Simulation summary

formula & symmetry & functional & remark & heat of formation [eV atom⁻¹] \\
\hline
Mg2SnO4 & Pbam & DFT (r2SCAN) & - & -2.5 \\
CaFeRuGe₂ & I4̄m2, No. 119 & r²SCAN+rVV10 & - & -0.4 \\
Cs₂TeN₂ & R3̄m, No. 166 & AM05 & - & -0.8 \\
ZrTiVN₃ & P312, No. 149 & PET-OMat-S (machine-learned potential) & - & -1.3 \\
YSeF & P6₃mc, No. 186 & RPA@r²SCAN & - & -3.0 \\
LaAgIn2 & R3m & r²SCAN+SOC & - & -0.4 \\
In4GaP4As & Imm2 & PET-MAD-S 1.6 (machine-learned potential) & - & -0.4 \\
Au₂CdSnS₃Se & Cm, No. 8 & vdW-DF3-opt1 & - & -0.3 \\
LiAg₂Si & Fm3̄m, No. 225 & AM05 & - & -0.2 \\
Hf₃TaS₆Se₂ & C2/m, No. 12 & DFT-LDA & doubtful: it includes the strain energy of another functional's geometry & -1.5 \\
NbV₂Au₉ & P3̄m1, No. 164 & PET-OMat-S (machine-learned potential) & - & 0.1 \\
ScZrV₂Bi₂ & I4mm, No. 107 & PET-OMAD-S (machine-learned potential) & - & -0.2 \\